First-principles data

According to DFT-r2SCAN, B at the Σ5 (210)[001] symmetric tilt grain boundary in fcc Au (one solute atom per 0.76 nm²) (remark: not checked against measurements) has a segregation energy of the interstitial solute to the free surface, referenced to an interstitial site in bulk Au, most favourable site on either fracture surface (negative favours segregation) of -0.90 eV.